Simulation summary

monoclinic LaAgTe$_{2}$ [P2$_{1}$/c, No. 14] by HSE06 -> calculated VBM–CBM gap 1.37 eV